Simulation summary

[r2SCAN+rVV10 with HSE06 band edges] I4/mcm RbN3(112) on P4/nmm LaOBr(001): Ev(film) - Ev(substrate) = 1.38 eV, Ec(film) - Ec(substrate) = 1.91 eV